a-HfO2 with an OH site density of 6.7 sites/nm², inhibitor layer of ethanethiol (bound by EtSH + OH* → C2H5S* + H2O), 1.19 nm² cell, 0.8 molecules per nm²; r2SCAN+rVV10 (remark: one patch of a glass that a learned potential made); mean length of the S-Hf bonds to the surface: 2.68 Å; mean Bader charge of a molecule's largest adsorbed fragment: -0.61 e; change in the cell's dipole moment from the uninhibited surface (positive if its positive end points outward): -0.10 e Å